Computed values

| compound | space group | case | method | result |
|---|---|---|---|---|
| LaScAl₂O₆ | P4/mmm, tetragonal | on the lattice of LaYAl2O6 | DFT (PBE) | mean distance to the nearest neighbour 2.033 Å; mean distance from the Sc site to its 12 nearest neighbours 2.637 Å |
| InAlO3 | R3c | +1.5% biaxial strain in the (11-20) plane | DFT (PBEsol) | strain normal to the (11-20) plane -1.006 % |
| AuCu3-type YIn₃ | - | - | DFT (PBEsol) | Poisson's ratio (Hill average) 0.291; longitudinal speed of sound in a polycrystal 3.725 km/s; transverse speed of sound in a polycrystal 2.021 km/s; elastic Debye temperature 234.1 K |
| TaMoCo₆ | P4/mmm, tetragonal | at 7.5 GPa | DFT (PBEsol) | volume 11.1 Å³/atom |